| Compound | System | Method | Remark | In 1s XPS binding energy shift (initial-state approximation) referenced to the mean of all In sites in the defect-free film [eV] | Initial-state In 1s core-level shift (CLS) from the same atom's binding energy in the pristine structure [eV] |
|---|---|---|---|---|---|
| amorphous oxide with a metal composition of In:Ga:Zn = 10:1:1 | In atom (neighbours O at 2.10, 2.11, 2.15, 2.27 and 2.34 Å; H at 1.89 Å; nearest metal Zn at 2.93 Å; 1.89 Å from the defect) at interstitial H (charge -1; as H on metal; nearest metals In at 1.9 Å, In at 1.9 Å, In at 2.4 Å, Zn at 2.7 Å and In at 3.0 Å) | DFT-r2SCAN | not checked against measurements; a learned potential made the glass; usually not the lowest form at this charge; without the cell's charged background, about 0.2 eV higher per unit of positive charge; with the core hole its sign may differ | -0.32 | -0.12 |
| amorphous In-Ga-O with In:Ga = 1:2 | In atom (bonded to 5 O; to 6 O without the defect; 2.43 Å from the defect) at an O vacancy (charge 0; the missing O was bonded to 2 In and 1 Ga; nearest metals Ga at 1.6 Å, In at 1.9 Å, In at 2.4 Å, Ga at 3.0 Å and Ga at 3.4 Å) | DFT-r2SCAN | not checked against measurements; a learned potential made the glass; with the core hole its sign may differ | 0.48 | 0.19 |
| amorphous In-Ga-Zn oxide (In:Ga:Zn = 4:1:1) | In atom (bonded to 5 O; 2.75 Å from the defect) at an O vacancy holding one H (charge +1; as H on metal; the missing O was bonded to 4 In; nearest metals In at 2.0 Å, In at 2.1 Å, In at 2.2 Å, In at 2.8 Å and In at 3.7 Å) | DFT-r2SCAN | not checked against measurements; a learned potential made the glass; without the cell's charged background, about 0.2 eV higher per unit of positive charge; with the core hole its sign may differ | 0.50 | 0.64 |
| amorphous phase of InGaZnO4 (3 K/ps quench) | In atom (bonded to 5 O; to 6 O without the defect; 2.35 Å from the defect) at an O vacancy (charge +2; the missing O was bonded to 3 In; nearest metals In at 2.2 Å, In at 2.3 Å, In at 2.4 Å, Zn at 2.8 Å and Ga at 3.4 Å) | DFT-r2SCAN | not checked against measurements; a learned potential made the glass; includes a lasting rearrangement of the glass; without the cell's charged background, about 0.2 eV higher per unit of positive charge; with the core hole its sign may differ | 0.28 | 0.68 |
| amorphous In-Ga-Zn oxide (In:Ga:Zn = 4:2:3) | In atom (bonded to 5 O; 3.98 Å from the defect) at an O vacancy (charge +2; the missing O was bonded to 2 In, 1 Ga and 1 Zn; nearest metals Zn at 2.0 Å, In at 2.2 Å, Ga at 2.3 Å, In at 2.6 Å and Zn at 3.1 Å) | DFT-r2SCAN | not checked against measurements; a learned potential made the glass; without the cell's charged background, about 0.2 eV higher per unit of positive charge; with the core hole its sign may differ | 0.26 | 0.21 |
| amorphous oxide with a metal composition of In:Ga:Zn = 3:2:1 | In atom (bonded to 6 O; 3.96 Å from the defect) at interstitial H (charge -1; as H on metal; nearest metals In at 1.9 Å, In at 2.0 Å, Ga at 2.8 Å, Ga at 3.0 Å and In at 3.5 Å) | DFT-r2SCAN | not checked against measurements; a learned potential made the glass; the structure isn't a minimum in HSE06; usually not the lowest form at this charge; without the cell's charged background, about 0.2 eV higher per unit of positive charge; with the core hole its sign may differ | 0.00 | 0.04 |
| amorphous In-Ga-Zn oxide (In:Ga:Zn = 5:1:3) | In atom (bonded to 5 O and 1 H; to 6 O without the defect; 1.98 Å from the defect) at an O vacancy holding one H (charge -1; as H on metal; the missing O was bonded to 2 In, 1 Ga and 1 Zn; nearest metals Ga at 2.0 Å, In at 2.2 Å, In at 2.2 Å, Zn at 2.3 Å and In at 3.4 Å) | DFT-r2SCAN | not checked against measurements; a learned potential made the glass; it may ionize in a larger cell; metals trap two of the electrons, and in HSE06 such forms are almost never as stable as charge +1; without the cell's charged background, about 0.2 eV higher per unit of positive charge; with the core hole its sign may differ | 0.34 | 0.14 |
| amorphous In-Ga-Zn oxide (In:Ga:Zn = 3:1:2) | In atom (bonded to 4 O and 1 H; to 5 O without the defect; 1.87 Å from the defect) at an O vacancy holding one H (charge -1; as H on metal; the missing O was bonded to 4 In; nearest metals In at 1.9 Å, In at 2.0 Å, In at 2.3 Å, In at 2.3 Å and Ga at 3.5 Å) | DFT-r2SCAN | not checked against measurements; a learned potential made the glass; metals trap two of the electrons, and in HSE06 such forms are almost never as stable as charge +1; without the cell's charged background, about 0.2 eV higher per unit of positive charge; with the core hole its sign may differ | 0.14 | 0.35 |